We ran r²SCAN on Na3Mn2TaS6 (space group C2/m) and found that its magnetic moment is 0.0 Bohr magnetons per atom.
When La₃AlTiSe₇ (space group #173) is calculated with r²SCAN+rVV10, the electron eff. mass (ab plane) is 25 m_0 and the effective mass of electrons along the crystallographic c axis is 0.75 m_0.
We ran r²SCAN on Ag₃ZrF₇ (space group #8) and found that its electron effective mass at 5° from the normal to the bc plane is 0.59 m_0, its conduction-band effective mass along b is 0.74 m_0 and its electron effective mass me* at 5° from c is 0.83 m_0.
We ran r²SCAN+rVV10 on Nb3AtBr7 (space group P3m1) and found that its nearest-neighbour bond length d(Nb–Br) is 2.58 Å and its nearest-neighbour bond length d(Nb–At) is 2.83 Å.
We ran r²SCAN+rVV10 on BaZnBi2 (space group P4/nmm) and found that its Zn quadrupolar coupling magnitude is 3.83 MHz and its position of the highest-frequency peak in the zinc NQR spectrum is 1.15 MHz.
When LiNb₄O₆ (space group #47) is calculated with r²SCAN, the plasma frequency ωp is 3.33 eV, the root-mean-square Fermi velocity is 4.69 ×10⁵ m/s, the ρ·λ is 21.7 ×10⁻¹⁶ Ω m², the minimum plasma frequency is 3.23 eV, the Drude plasma energy (maximum over directions) is 3.43 eV and the ρλ product along the best axis is 20.6 ×10⁻¹⁶ Ω m².
When InGe₆Se₈ (space group #148) is calculated with r²SCAN+rVV10, the absorption cross section per unit volume of a small sphere in water from 400 to 700 nm is 7.6 μm²/μm³ and the absorption cross section per unit volume of a small sphere in water from 700 to 1350 nm is 2.2 μm²/μm³.
When Tl₂CuICl₃ (space group #71) is calculated with r²SCAN+rVV10, the volume per atom is 29 Å^3/atom.